{"formula": "MgIn2SiO6", "sg": "P-6m2", "xc": "PBE", "remark": "doubtful", "hole effective mass (harmonic mean over directions) [mₑ]": 9.181}
{"formula": "4H-SiC", "case": "(11-20) plane strained biaxially by +1.6%", "xc": "PBE", "hole effective mass (harmonic mean over directions) [mₑ]": 0.694, "measured": "unstrained SiC (4H, P63mc): hole mass = 1 m_e (300 K)"}